crystal; system; method; remark; net GPC (Mo, 200 °C) [atoms/nm²]; net GPC (Mo, 300 °C) [atoms/nm²]
thermal ALD of Mo on Mo(110) from Mo(PhMe)2, then HI, then H2; doses: 10 Pa for 2 s then 100 Pa for 10 s then 100 Pa for 10 s, with 5 s purges; a mean-field microkinetic model on optB88-vdW//rev-vdW-DF2 (worse than guessing on published processes); "this model missed its lab check; the model has no sink for the precursor's carbon, so any that stays limits growth; no growth of Mo, with solid MoC favoured; that may be false, as this functional puts deposition too far uphill"; 0.00; 0.00